Simulation summary

| Formula | Symmetry | Case | Functional | Remark | Result |
|---|---|---|---|---|---|
| grain boundary diffusion of Mg along the Σ3(111)[1-10] symmetric tilt boundary of fcc Al | - | - | PBEsol | the same calculation in r2SCAN missed its lab check | substitutional Mg energy relative to the most stable Mg site there 0.00 eV; energy of the Mg_Al–V_Al pair relative to the most stable Mg state there 0.67 eV |
| Mo(NH3)P(PF3)2* dissociation to Mo(NH3)(PF3)2* and P* on the Mo/N termination of β-Mo2N(001) | - | - | optB88-vdW//rev-vdW-DF2 | the same calculation in rev-vdW-DF2 missed its lab check; only an estimate, as no saddle converged | activation energy from the adsorbed reactant 0.22 eV |
| amorphous indium zinc oxide with an atomic In:Zn ratio of 1:5 | - | Zn atom (bonded to 4 O and 1 H; to 4 O without the defect; 2.11 Å from the defect) at interstitial H (charge -1; as H on metal; nearest metals Zn at 1.7 Å, Zn at 1.7 Å, Zn at 2.1 Å, Zn at 2.6 Å and In at 3.1 Å) | HSE06 on r²SCAN geometries | such values missed their lab check; a learned potential made the glass; usually not the lowest form at this charge | ⁶⁷Zn quadrupolar coupling constant C_Q 22.4 MHz |
| reaction Ni(EtCp)2* → Ni(EtCp)* + (EtCp)* on Al/Ni-terminated NiAl(110) precovered with 21.9 Ni per nm² | - | 1.64 nm² of surface per periodic cell | harmonic transition-state theory on r²SCAN+rVV10//rev-vdW-DF2 | the same calculation in rev-vdW-DF2 missed its lab check on clean surfaces' barriers; may include the slab's own magnetism; the program warned about an electronic state; the path may rise further; only an estimate, as no saddle converged; may be too fast, as any rise to the separated fragments isn't counted | base-10 logarithm of the forward reaction rate constant in s⁻¹ at 200 °C 4.1; base-10 logarithm of the forward reaction rate constant in s⁻¹ at 300 °C 5.6; base-10 logarithm of the forward reaction rate constant in s⁻¹ at 400 °C 6.6; log10 of the reactive sticking coefficient at 300 °C 0.0 |
| 6-coordinate surface site on α-AlF3(01-12) | - | ligand transfer F* + HCl → Cl* + HF, which hands Cl to a top Al atom (originally bonded to 6 F), simulation cell with a 1.92 nm² cross-section parallel to the surface | RPBE//r²SCAN+rVV10 | not checked against measurements | energy of the deepest minimum found relative to the separated reactants -0.50 eV; E(separated products) − E(most strongly bound state found) 0.92 eV |
| the gas-phase abstraction Hf(CH3O)4 + Cl → Hf(CH3O)3(HCHO) + HCl | - | - | r²SCAN-D4//ωB97X-D3(BJ) | the same calculation in ωB97M-V missed its lab check on transition metals' reaction enthalpies | enthalpy change of the reaction at 298 K -55.2 kJ/mol |
| tetragonal Zn2SnO4 | P4122, No. 91 | substitutional In on the Sn site | DD-RSH-CAM | this method missed its lab check | minimum stable charge state -1 e |
| gaseous Ga2(C2H6NO)2(Et)4 in the saturated vapor over solid Ga2(C2H6NO)2(Et)4 (C2H6NO has SMILES NCC[O-]) | - | molecular crystal, space group P21/c, 2 formula units per primitive cell, hypothetical packing copied from the Al analogue | r²SCAN-D4//rev-vdW-DF2 | the same calculation in rev-vdW-DF2 missed its lab check on differences between like compounds; melting and decomposition are ignored; this method overstates metal-organics' vapor pressures, on average over tenfold; the molecule's bonding changes as it leaves the crystal | amount fraction at the temperature at which the equilibrium vapour pressure is 1 Torr 0.89 |
| reactant complex of the gas-phase reaction Ru(C2H5)Cp(CO)2 + Si(NH2)(OSiH3)3 → Ru(NHSi(OSiH3)3)Cp(CO)2 + C2H6 | - | singlet; second reactant: a molecular model of an amino group on oxide; surface modeled: silicon oxynitride | r²SCAN-D4//ωB97X-D3(BJ) | not checked against measurements | ΔH(298 K) relative to separated reactants -28.0 kJ/mol |
| 4H-SiC | P63mc | N on C's site next to O on C's site, on the hexagonal site of C and the quasi-cubic site of C, net spin 0 μB at charge +1 and 1 μB at charge 0, in a metastable form at charge +1 | HISS | one charge is never the lowest (negative U); one vibration describes it poorly; such values missed their lab check | S (q = +1, from the q = 0 geometry) 24; effective mode energy in charge state +1, one-dimensional +1/0 configuration coordinate 45 meV; effective mode energy in charge state 0, one-dimensional +1/0 configuration coordinate 38 meV; free-to-bound emission linewidth at 0 K (hole capture in charge state 0) 0.37 eV |
| hydroxylated monoclinic HfO2(-111), with 2.3 terminal OH, 2.3 bridging OH and 2.3 H2O per nm² | - | C atom (bonded to 3 H and C; C-C 1.49 Å) of intact adsorbed acetylacetone (enol), coverage 0.76 per nm² | PBEsol ΔSCF on r²SCAN+rVV10 geometries | not checked against measurements; at best metastable, as a reacted form is lower | C 1s XPS chemical shift vs. C bonded to 3 H and one C (1.50 Å bond to its heavy neighbor) in gaseous acetylacetone -0.59 eV |
| the reaction Ru(C2H5)Cp(CO)2* → Ru(C2H4)Cp(CO)2* + H* on Ru(10-15) precovered with 8.9 CO per nm² | - | 1.69 nm² cell | rev-vdW-DF2 | this method missed its lab check on clean surfaces' barriers; any barrier to entering the layer is left out | ETS − E(gas-phase reactant) -1.33 eV |
| Si–C bond scission by water in the low-k SiOCH cluster model Si(OH)3–CH3 under aqueous conditions | - | microsolvated by 4 additional waters, in pure water, direct adduct-free channel | r²SCAN-D4/SMD//B3LYP-D4 | this method missed its lab check; the change with temperature is unreliable | log10 k (Eyring, per bond, k in s⁻¹, 80 °C, pure water) -15.9; log10 k (Eyring, per bond, k in s⁻¹, 160 °C, pure water) -12.5 |
| reaction 3 Al(CH3CH(CH2)CH3)3(g) + Cu(P(CH3)3)(acac)(g) → CuAl2(s) + Al(CH3CH(CH2)CH3)2(acac)(g) + 7 CH3C(CH2)CH3(g) + P(CH3)3(g) + 7/2 H2(g) | - | acac: acetylacetonate | CCSD(T) with measured sublimation enthalpies and rev-vdW-DF2's formation energy of the solid | - | enthalpy of reaction at 298 K 1.79 eV |
| zinc-blende SiGe | F-43m | interstitial vanadium (V, which isn't a vacancy), an ordered alloy, charge 0, spin 1/2, about C3v symmetry, nucleus: Si with 4 Ge at 2.39 to 2.48 Å and 1 V at 2.43 Å, 2.43 Å from the atom with the most spin, mean of 3 alike | HSE06 | the ground state is unsure; the isotropic part lacks core polarization | isotropic hyperfine constant a(²⁹Si) 76.0 MHz; ²⁹Si anisotropic HFCC A_aniso (A∥ = A_iso + 2A_aniso) 1.74 MHz |
| RuCl4 + HCOOH → Ru(HCOO)Cl3 + HCl (gas-phase protonolysis) | - | - | ωB97X-D3(BJ) | a ground state's spin is unsure | activation entropy at 298 K and 1 bar relative to the separated reactants on the singlet surface -155.1 J/(mol K); ZPE contribution to ΔH‡ relative to the separated reactants on the singlet surface -5.7 kJ/mol |